Computed values

We ran HSE06 on Pb6Se2S3 (C2) and found that its mixing enthalpy with respect to C2/m Pb6S5 and C2/m Pb6Se5 is 6.284 meV atom⁻¹.